Calculated properties

| Formula | Space group | Case | Functional | Remark | Result | observed |
|---|---|---|---|---|---|---|
| ordered GeS0.5Se0.25Te0.25 | No. 160 | - | HSE06 hybrid DFT | doubtful: it includes the strain energy of another functional's geometry | formation energy from the elements -0.08 eV atom⁻¹ | - |
| VMoPtNi | Pmmm | - | GGA-PBEsol | - | formation energy from the elements -0.30 eV atom⁻¹ | - |
| NiCo2SiGe | No. 187 | under an applied pressure of 12 GPa | revTPSS | - | volume per atom 11.3 A^3/atom | - |
| Ti2NiAu | No. 99 | - | SCAN | - | electronic density of states near the Fermi level (within about 0.2 eV) 0.740 states/eV per atom; avg. Fermi velocity v_F 2.928 10⁵ m/s | - |
| Ti2TaAl3 | Pmmm | - | r2SCAN-L | - | formation energy from the elements -0.39 eV atom⁻¹ | - |
| GeO2 (germanium dioxide) | No. 82 | - | vdW-DF2 | - | theoretical E_gap 2.91 eV | GeO2 (rutile, P42/mnm): band gap = 4.6 eV |
| Mo5Ru3 | No. 123 | - | r2SCAN meta-GGA | - | volume per atom 15.1 A^3/atom | - |
| Y2In2GaN5 | No. 166 | (10-10) biaxial strain, ε_∥ = -2.25%, ε_⊥ = 0 | r2SCAN meta-GGA | - | lowest zone-center optical phonon frequency (negative if imaginary) 66.58 cm-1 | - |
| Ge2MgSe2Te | No. 71 | - | r2SCAN meta-GGA | - | volume per atom 23.5 A^3/atom | - |
| BaMgAuGa2 | No. 44 | - | GGA-PBEsol | - | longitudinal wave velocity of the polycrystalline aggregate 3.594 km/s; isotropic aggregate V_S 1.960 km/s; Debye temperature from elastic constants 228.9 K | - |
| La3YSc4Sb4 | No. 107 | - | rev-vdW-DF2 | - | electronic density of states near the Fermi level (within about 0.4 eV) 1.187 states/eV per atom | - |
| WHfSi2 | No. 11 | - | PET-OMat-S (machine-learned potential) | - | formation energy from the elements -0.38 eV atom⁻¹ | - |
| ordered Sn0.1Si0.9 | No. 44 | - | PET-OMAD-S (machine-learned potential) | - | bulk modulus B 81 GPa | - |
| BaSnN2 | I-42d | - | mBEEF | - | directionally averaged hole effective mass (harmonic mean) 1.326 m_0 | - |
| ZrPtPd2 | No. 63 | - | GGA-PBEsol | - | formation energy from the elements -0.93 eV atom⁻¹ | - |
| ordered Cd0.5Hg0.25Zn0.25Te | No. 156 | - | Stillinger-Weber (force field) | - | elastic tensor component C44 15.73 GPa; Voigt-Reuss-Hill Poisson ratio ν_VRH 0.321; longitudinal wave velocity of the polycrystalline aggregate 3.311 km/s; isotropic aggregate V_S 1.700 km/s; Debye temperature from elastic constants 177.9 K | - |
| palmierite-type barium orthovanadate | - | (0001)-plane biaxial strain: -1.5% | r2SCAN meta-GGA | - | low-frequency dielectric constant 16.8 | unstrained Ba3V2O8 (R-3m): static permittivity = 13 (ceramic, at microwave frequency) |
| BaNiCu2 | No. 166 | - | SevenNet-0 (machine-learned potential) | - | elastic tensor component C44 7.93 GPa; Voigt-Reuss-Hill Poisson ratio ν_VRH 0.351 | - |
| ZrPtGa | P63/mmc | +1.5% uniaxial strain along [11-20] | GGA-PBEsol | - | lowest zone-center optical phonon frequency (negative if imaginary) 65.62 cm-1 | - |
| BiAlS3 | No. 11 | - | GGA-PBEsol | - | volume per atom 23.0 A^3/atom | - |
| Zr3Zn | No. 139 | - | LDA (VWN) | - | electronic density of states near the Fermi level (within about 0.2 eV) 0.743 states/eV per atom; avg. Fermi velocity v_F 3.145 10⁵ m/s | - |
| MgSO4 (magnesium sulfate) | No. 31 | - | r2SCAN meta-GGA | - | G_H 52.05 GPa; E_Hill 129.8 GPa; E − E(Cmcm) 28.81 meV atom⁻¹; Voigt-Reuss-Hill Poisson ratio ν_VRH 0.247; longitudinal wave velocity of the polycrystalline aggregate 7.018 km/s | - |
| NiIn2 | P4/mmm | - | SevenNet-0 (machine-learned potential) | - | lowest zone-center optical phonon frequency (negative if imaginary) 51.68 cm-1 | - |
| TiAuIn | No. 216 | - | PET-OMAD-S (machine-learned potential) | - | volume per atom 20.3 A^3/atom | - |